## BMg (#194)
r²SCAN results
density of states within about 0.2 eV of the Fermi level: 0.221 states/eV per atom
mean Fermi velocity: 11.20 10⁵ m/s

## NbWAsP3 (Cm), -1.2% biaxial strain in the (001) plane
r²SCAN results
density of states within about 0.2 eV of the Fermi level: 0.356 states/eV per atom

## C40 VSi2 (P6422)
vdW-DF-cx results
density of states within about 0.2 eV of the Fermi level: 0.579 states/eV per atom

## InO₆Sr₂V (#123)
LDA+U results
density of states within about 0.2 eV of the Fermi level: 0.079 states/eV per atom

## cubic perovskite SrCoO3 (Pm-3m), -0.8% biaxial strain in the (001) plane
optB88-vdW results
density of states within about 0.2 eV of the Fermi level: 0.701 states/eV per atom
spin polarisation near the Fermi level: -75.81 %
largest spin moment on one atom: 1.851 μB
experimental value: unstrained SrCoO3 (cubic perovskite, Pm-3m): ordered moment = 2.1 μB (polycrystal, for Co, electrochemical synthesis)

## Ca2Y2CAs2 (P-6m2), +4.5% shear strain between [0001] and [1-100]
PBE results
remark: doubtful
density of states within about 0.2 eV of the Fermi level: 0.103 states/eV per atom

## CaPd (Pm-3m), on the lattice of CaHg
r²SCAN results
density of states within about 0.2 eV of the Fermi level: 0.373 states/eV per atom

## NiSi₄Ti₂W (#6)
r²SCAN results
density of states within about 0.2 eV of the Fermi level: 0.433 states/eV per atom

## ordered W₀.₅Mo₀.₅ (#65)
LAK results
density of states within about 0.2 eV of the Fermi level: 0.437 states/eV per atom
mean Fermi velocity: 7.993 10⁵ m/s

## CsCl-type HfRu, -1% isotropic strain within the (110) plane
revPBE results
density of states within about 0.2 eV of the Fermi level: 0.215 states/eV per atom

## Pt4AgCuIn2 (P4/mmm)
LDA results
density of states within about 0.2 eV of the Fermi level: 0.236 states/eV per atom

## TiPtNi2Si4 (Pm), at 5 GPa
WC results
remark: doubtful: the average over energy may be far from the value at the Fermi level itself, and can even change the other way
density of states within about 0.2 eV of the Fermi level: 0.550 states/eV per atom

## AgCu2Al3 (Fmm2)
LDA results
density of states within about 0.2 eV of the Fermi level: 0.305 states/eV per atom

## WIrO6 (P4/mmm), +2.4% uniaxial strain along [001]
PBE results
density of states within about 0.2 eV of the Fermi level: 0.407 states/eV per atom

## CoNiSi₆Ti (#156), strained +3% in shear between [0001] and [11-20]
PBE results
density of states within about 0.2 eV of the Fermi level: 0.261 states/eV per atom
energy relative to the unstrained cell: 3.884 meV/atom
shear stress: 2.920 GPa

## CN₄Zr₅ (#12), +1% isotropic strain within the (001) plane
PBEsol results
density of states within about 0.2 eV of the Fermi level: 0.304 states/eV per atom
energy relative to the unstrained cell: 3.933 meV/atom
mean in-plane stress, positive in tension: 5.328 GPa